DFT results

## TiCoAgAl (P4mm)
r2SCAN meta-GGA results
lattice constant a: 2.848 Å
lattice parameter c: 7.026 Å
density ρ: 7.043 g cm⁻³
mean NN distance: 2.557 Å
closest atom–atom distance: 2.460 Å

## Rb2CoS2 (Ibam), Cs substituting for Rb, 1 in 12
HSE06 hybrid DFT results
remark: not the ground state
lattice constant a: 7.045 Å
lattice constant b: 13.25 Å
lattice parameter c: 6.311 Å
mean dopant–neighbour distance over the 10 closest atoms: 3.608 Å
volume change per atom: 1.000 %

## Pt3Ag3Te8 (R-3m), neutral silver antisite on the tellurium site (next to 1 Ag and 3 Pt), 28-atom cell
HSEsol results
average DOS within approximately ±0.4 eV of the Fermi level: 0.431 states/eV per atom

## (100)-oriented YZnGa3 surface (I4mm), 12.5 Å film
HSE06 hybrid DFT results
work function Φ: 4.1 eV

## MgIr4NiGa2 (P4/mmm), neutral gallium vacancy (site 2 of 2), 32-atom cell
PBEsol+DMFT results
largest paramagnetic-state d-shell local moment at long times: 0.345 μ_B
maximum instantaneous local moment of a d shell: 1.102 μ_B

## germanium dioxide (GeO2), (001) film, about 10 Å thick, with Te for the outermost O
SOGGA results
average DOS within approximately ±0.2 eV of the Fermi level: 0.117 states/eV per atom

## ZrSn4Se10 (P-3m1)
HSE06+D3(BJ) results
calculated largest energy gap near the Fermi level: 1.129 eV
calculated energy gap between occupied and unoccupied states: 1.129 eV

## Mo4S5SeTe2 (Pm), neutral S vacancy (site 3 of 5), 24-atom cell, from the pure elements
rVV10 results
defect formation enthalpy ΔHf: 3.4 eV